{"formula": "maricite-type VMgAgO4", "case": "(100) slab, outermost layer a half-occupied layer of Mg, subsurface 3 O, from the bulk band edges", "xc": "r²SCAN", "electron affinity (EA) [eV]": 2.94}
{"formula": "cubic ordered Ga0.75Al0.25Sb", "sg": "#215", "case": "Sb_Al", "xc": "r2SCAN+rVV10 with HSE06 band edges", "ZPL position for electron capture by a center of charge +2 [eV]": 0.65, "Franck-Condon shift d_FC for capture of an electron by a center of charge +2 [eV]": 0.08, "peak emission energy E_em for electron capture at charge +2 (if radiative) [eV]": 0.57, "emission FWHM at 300 K for electron capture in charge state +2 [eV]": 0.15}
{"formula": "tetragonal yttrium orthoniobate", "sg": "#88", "case": "(112) slab, outermost layer O, subsurface 2 O, from the bulk band edges", "xc": "HSE", "electron affinity (EA) [eV]": 2.99}
{"formula": "tetragonal zinc(II) fluoride", "case": "Mg_Zn, growth conditions most conducive to defect formation", "xc": "r2SCAN with HSE06 band edges", "remark": "Its formation energy is below zero at every Fermi level, so either the crystal takes up this defect in bulk, or a competing phase that would limit it isn't listed", "defect formation energy ΔH_D,q (q = 0, E_F = E_V) [eV]": -0.11}
{"formula": "wurtzite AlN", "sg": "P63mc", "case": "Ca on Al's site next to Zn on Al's site", "xc": "HSE", "μ_spin(q = 0) [μ_B]": 2, "μ_spin(q = -1) [μ_B]": 1, "μ_spin(q = -2) [μ_B]": 0}
{"formula": "La15GdO24", "sg": "C2", "case": "(001) surface, ending in La4O6 over LaO3, from the bulk band edges", "xc": "r²SCAN", "valence band maximum below the vacuum level [eV]": 4.41}
{"formula": "NaPTeO5", "sg": "P-1", "case": "(001) surface, ending in O over Na, from the bulk band edges", "xc": "r²SCAN", "electron affinity (EA) [eV]": 2.82}
{"formula": "tetragonal SnHgAg2S4", "sg": "#121", "case": "neutral Va_Ag, Ag-rich limit", "xc": "r2SCAN+rVV10", "formation energy of the unrelaxed defect [eV]": 1.12}